According to PET-OMAD-S (machine-learned potential), the (111) facet of L12 Au3Ag (d_slab = 4.7 Å) has a γ_surf of 0.96 J/m². According to PBE, the (11-20) facet of TiNbN2 (space group P-6m2, #187) (d_slab = 7.3 Å) (remark: doubtful: it includes the strain energy of another functional's geometry) has a γ_surf of 2.74 J/m². According to PBE, the (10-10) facet of α-sodium disulfide (space group P-62m, #189) (d_slab = 4.4 Å) has a γ_surf of 0.43 J/m². At the PBE level, the (10-10) facet of BaCP2 (space group R-3m, #166) (d_slab = 9.0 Å) (remark: doubtful: it includes the strain energy of another functional's geometry) shows a γ_surf of 0.10 J/m². According to PBEsol, the (110) facet of half-Heusler TiPtGe (space group F-43m, #216) (d_slab = 4.2 Å) has a γ_surf of 1.99 J/m². At the PBEsol level, the (110) surface of SrPdCdGa2 (space group P4/nmm) (8.8 Å film) shows a γ_surf of 0.98 J/m². At the LDA level, the (010) surface of TiTaGe2 (space group Amm2) (6.0 Å film) shows a γ_surf of 1.93 J/m². At the PBEsol level, the (110) facet of ScInN2 (space group P4/mmm, #123) (d_slab = 9.1 Å) shows a γ_surf of 1.05 J/m². According to LDA, the (010) facet of CaSn (space group Cmcm, #63) (d_slab = 5.6 Å) has a γ_surf of 0.51 J/m². According to PBE, the (001) facet of cristobalite-type germanium dioxide (space group P41212, #92) (d_slab = 7.3 Å) has a γ_surf of 1.36 J/m². According to PET-OMat-S (machine-learned potential), the (10-10) facet of CoAl (cobalt aluminide) (space group P63/mmc, #194) (d_slab = 9.3 Å) (remark: doubtful: the cells may differ in a second way, such as a distortion that only some of them made, so their differences needn't come from the stated change) has a γ_surf of 1.08 J/m². At the LDA (VWN) level, the (110) facet of B1 lead sulfide (d_slab = 8.5 Å) (remark: doubtful: it includes the strain energy of another functional's geometry) shows a γ_surf of 0.45 J/m². According to SevenNet-0+D3(BJ) (machine-learned potential), the (11-20) facet of Al5P3As2 (space group R3m, #160) (d_slab = 5.9 Å) has a γ_surf of 0.99 J/m². According to PBEsol, the (0001) facet of β-silicon nitride (d_slab = 4.4 Å) has a γ_surf of 3.14 J/m². Experiment gives Si3N4 (phase not stated) a mean surface energy of 1.8 J/m² (clean powder). According to SevenNet-l3i5 (machine-learned potential), the (001) facet of low cristobalite (silica) (d_slab = 6.9 Å) has a γ_surf of 1.90 J/m². Experiment gives SiO2 (amorphous) a mean surface energy of 0.259 J/m² (296 K, surface in air, HF solution calorimetry). At the PET-OMat-S (machine-learned potential) level, the (010) facet of HFeSe2 (space group Pnnm, #58) (d_slab = 8.9 Å) shows a γ_surf of 0.32 J/m². According to r2SCAN, the (010) surface of WMoGeSi3 (space group Amm2) (9.1 Å film) has a γ_surf of 2.20 J/m². According to PET-MAD-S 1.6 (machine-learned potential), the (11-20) facet of hcp thallium (d_slab = 6.9 Å) has a γ_surf of 0.38 J/m². In the lab, Tl (phase not stated) shows a mean surface energy of 0.56 J/m² (553 K). According to LDA, the (001) facet of PbCl2-type thorium disulfide (d_slab = 8.6 Å) (remark: doubtful: it includes the strain energy of another functional's geometry) has a γ_surf of 0.87 J/m². According to LDA, the (10-10) facet of wurtzite lithium chloride (d_slab = 13.6 Å) (remark: doubtful: it includes the strain energy of another functional's geometry) has a γ_surf of 0.28 J/m². According to PBE, the (111) surface of cubic BaF2 (space group Fm-3m) (14.5 Å film) has a γ_surf of 0.27 J/m². Measurements on it find a surface energy of 0.28 J/m² ((111) face, cleavage). According to PBEsol, the (11-20) facet of Pb3CdS4 (space group R-3m, #166) (d_slab = 6.1 Å) has a γ_surf of 0.52 J/m². According to PET-MAD-S 1.6 (machine-learned potential), the (001) facet of osbornite (titanium nitride) (d_slab = 10.5 Å) has a γ_surf of 1.32 J/m². At the PBEsol level, the (010) facet of α-vanadium pentoxide (space group Pmmn, #59) (d_slab = 5.8 Å) shows a γ_surf of 0.69 J/m².